First-principles data

Compound	Space group	System	Functional	Theoretical bandgap [eV]
V3Ru4Zn	R-3m	(11-20) surface, 10.5 Å film	HISS	0.00
ZnAl3	P4/mmm	(110) surface, 8.0 Å film	HSE06	0.00
Ta5WC6	C2/m	-	HSE06	0.00
VCrTlI<sub>6</sub>	P312	-	HSE06	1.28
PdLaGe<sub>2</sub>Si (100) surface	I4mm	4.4 Å thin film	HSE12s	0.00
PdZr<sub>2</sub>Si<sub>2</sub> (100) surface	Immm	5.7 Å thin film	SG4	0.00
W<sub>4</sub>Bi<sub>2</sub>AgNaO<sub>16</sub>	Cm	-	r2SCANh	3.79
Sn<sub>2</sub>GeSi	I-42d	-	PBEsol	0.00
W<sub>12</sub>AlNb<sub>2</sub>	I4/m	-	r2SCAN+SOC	0.00
W<sub>2</sub>Ta<sub>2</sub>C<sub>3</sub>Si (010) surface	C2/m	7.7 Å thin film	HSE06	0.00
Ca3ZnAl3Sn2	P-62m	(10-10) surface, 12.6 Å film	PBEsol	0.00
VTaNa<sub>2</sub>Se<sub>4</sub> (11-20) surface	P-6m2	6.9 Å thin film	PBEsol	0.00